[rev-vdW-DF2//r²SCAN+rVV10] dehydrated surface of amorphous SiO₂ bearing strained, exposed Si centers and 1.4 free OH groups per square nanometer, methylsilane adsorbed, cell footprint 1.45 nm² (remark: not checked against measurements; one patch of a glass that a learned potential made; the slab has a lower form): ΔE_ads for the molecularly adsorbed state (negative = stable) = -0.38 eV